First-principles data

CH3C(CH2)C(CH2)CH2 + O → CH3C(CH)C(CH2)CH2 + OH reaction with all species adsorbed on Ru(10-15) by optB88-vdW//rev-vdW-DF2 (remark: the same calculation in rev-vdW-DF2 missed its lab check) => ΔE‡ from the separately adsorbed reactants 1.81 eV
CHNC(CH3)NC + O → CNC(CH3)NC + OH reaction with all species adsorbed on Rh(111) by rev-vdW-DF2 (remark: this method missed its lab check) => ΔE‡ from the separately adsorbed reactants 1.50 eV
reaction HI* + O* → OH* + I* on W(110) by optB88-vdW//rev-vdW-DF2 (remark: the same calculation in rev-vdW-DF2 missed its lab check) => ΔE‡ from the separately adsorbed reactants 0.18 eV
reaction Ti(CH3CH(CH3)O)2* + H* → Ti(CH3CH(CH3)O)* + CH3CH(CH3)OH* on Si-terminated C54-TiSi2(111) by optB88-vdW//rev-vdW-DF2 (remark: the same calculation in rev-vdW-DF2 missed its lab check; the saddle is only one stage's, and another may be higher; DFT didn't follow the whole path) => ΔE‡ from the separately adsorbed reactants 1.31 eV
AlI + H → Al + HI (all species adsorbed on Mo(111)) by optB88-vdW//rev-vdW-DF2 (remark: the same calculation in rev-vdW-DF2 missed its lab check; only an estimate, as no saddle converged) => ΔE‡ from the separately adsorbed reactants 2.20 eV
the reaction Co(C2H5)Cl* + H* → CoCl* + C2H6* on Al/Co-terminated CoAl(110) by optB88-vdW//rev-vdW-DF2 (remark: the same calculation in rev-vdW-DF2 missed its lab check; the program warned about an electronic state; only an estimate, as no saddle converged) => ΔE‡ from the separately adsorbed reactants 0.38 eV
reaction Ni(CH2CHCH2)(Cp)* + H* → Ni(CH2CHCH2)* + CpH* on Al/Ni-terminated NiAl(110) by RPBE//rev-vdW-DF2 (remark: the path may rise further; only an estimate, as no saddle converged) => ΔE‡ from the separately adsorbed reactants 2.22 eV
MoF5* + Si* → MoF4* + SiF* on Si-terminated Mo3Si(110) by optB88-vdW//rev-vdW-DF2 (remark: the same calculation in rev-vdW-DF2 missed its lab check; the path may rise further; only an estimate, as no saddle converged) => ΔE‡ from the separately adsorbed reactants 0.69 eV
CH2C(O)CHNCH2O + O → CH2C(O)CHNCHO + OH reaction with all species adsorbed on Cu(111) by r2SCAN+rVV10//rev-vdW-DF2 (remark: the same calculation in rev-vdW-DF2 missed its lab check) => ΔE‡ from the separately adsorbed reactants 0.98 eV
reaction Ti(N(CH3)2)CpN* + H* → TiCpN* + HN(CH3)2* on N/Ti-terminated TiN(100) by rev-vdW-DF2 (remark: this method missed its lab check; the saddle is only one stage's, and another may be higher; DFT didn't follow the whole path) => ΔE‡ from the separately adsorbed reactants 1.40 eV
the reaction Ti(CH3CH(CH2)CH3)(N(CH3)2)2Cl* + H* → Ti(N(CH3)2)2Cl* + CH3CH(CH3)CH3* on Al-terminated Al3Ti(110) by RPBE//rev-vdW-DF2 => ΔE‡ from the separately adsorbed reactants 0.17 eV
the reaction NH* + O* → OH* + N* on Si-terminated CoSi2(111) precovered with 16.1 Si per nm², 1.12 nm² cell by RPBE//rev-vdW-DF2 => ΔE‡ from the separately adsorbed reactants 0.33 eV, coverage-induced shift of the transition-state energy from its clean-surface value, both relative to the gas phase 0.09 eV
Ta(CH3O)* + H* → Ta* + CH3OH* on an Si-terminated TaSi2(10-12) slab by rev-vdW-DF2 (remark: this method missed its lab check; the saddle is only one stage's, and another may be higher; DFT didn't follow the whole path) => ΔE‡ from the separately adsorbed reactants 2.30 eV
surface reaction Al(CH3)2Cl2(ads) + ScCl2(ads) → Al(CH3)Cl2(ads) + Sc(CH3)Cl2(ads) on Al/Sc-terminated Al3Sc(111) by rev-vdW-DF2 (remark: this method missed its lab check; the saddle is only one stage's, and another may be higher; DFT didn't follow the whole path) => ΔE‡ from the separately adsorbed reactants 0.94 eV
step Si3H8* + Cl* → SiH3SiH2SiH2* + HCl* on the Ni-terminated δ-Ni2Si(100) surface (axis setting b < a < c) by r2SCAN+rVV10//rev-vdW-DF2 (remark: the same calculation in rev-vdW-DF2 missed its lab check; an adsorbate has partly split; only an estimate, as no saddle converged) => ΔE‡ from the separately adsorbed reactants 1.47 eV
the reaction CH2CC(O)CCHCHC* + O* → CHCC(O)CCHCHC* + OH* on Ir(111) by rev-vdW-DF2 (remark: this method missed its lab check; close to its periodic image, so may depend on the cell's size; a much lower path may exist) => ΔE‡ from the separately adsorbed reactants 1.31 eV
reaction of adsorbed SiH4 with adsorbed F to give adsorbed SiH3 and HF on silicon-terminated PtSi(011) (lattice constants b < a < c) by rev-vdW-DF2 (remark: this method missed its lab check) => ΔE‡ from the separately adsorbed reactants 1.85 eV
surface reaction RhF5(ads) + AlH3F(ads) → RhHF5(ads) + AlH2F(ads) on Al/Rh-terminated RhAl(110) by optB88-vdW//rev-vdW-DF2 (remark: the same calculation in rev-vdW-DF2 missed its lab check; only an estimate, as no saddle converged; further bonds break past the saddle; the top lies below the separated reactants or products) => ΔE‡ from the separately adsorbed reactants 1.49 eV
reaction Cu(acac)* + H* → Cu* + Hacac* on Al-terminated θ-CuAl2(001), Hacac: acetylacetone (enol), acac: acetylacetonate by RPBE//rev-vdW-DF2 (remark: the surface itself rearranges) => ΔE‡ from the separately adsorbed reactants 1.33 eV
the reaction RuHF4* + H* → RuF4* + H2* on Al-terminated RuAl(100) by rev-vdW-DF2 (remark: this method missed its lab check) => ΔE‡ from the separately adsorbed reactants 1.76 eV
surface step MoI4* + SiCl3* → MoI3* + SiCl3I* on the silicon-terminated (112) face of tetragonal MoSi2 by RPBE//rev-vdW-DF2 (remark: the surface itself rearranges; only an estimate, as no saddle converged) => ΔE‡ from the separately adsorbed reactants 1.55 eV
the reaction IrCl* + H* → Ir* + HCl* on Si-terminated IrSi(011) (axes b < a < c) by r2SCAN+rVV10//rev-vdW-DF2 (remark: the same calculation in rev-vdW-DF2 missed its lab check; only an estimate, as no saddle converged) => ΔE‡ from the separately adsorbed reactants 1.90 eV
Pt(CH3)2 + O → Pt(CH2)(CH3) + OH reaction with all species adsorbed on Pt(111) by rev-vdW-DF2 (remark: this method missed its lab check) => ΔE‡ from the separately adsorbed reactants 1.11 eV
the reaction IrCl(CO)3* + AlCl2* → Ir(CO)3* + AlCl3* on Al/Ir-terminated IrAl(110) by optB88-vdW//rev-vdW-DF2 (remark: the same calculation in rev-vdW-DF2 missed its lab check; only an estimate, as no saddle converged; the top lies below the separated reactants or products) => ΔE‡ from the separately adsorbed reactants -0.02 eV
CH2CH + O → CH2C + OH reaction with all species adsorbed on Co(0001) by rev-vdW-DF2 (remark: this method missed its lab check) => ΔE‡ from the separately adsorbed reactants 1.01 eV